At the vdW-DF-cx level, the zirconium tungsten carbide Zr2W2C3 (R-3m) (remark: doubtful: it includes the strain energy of another functional's geometry) shows an energy of formation of -0.58 eV/atom.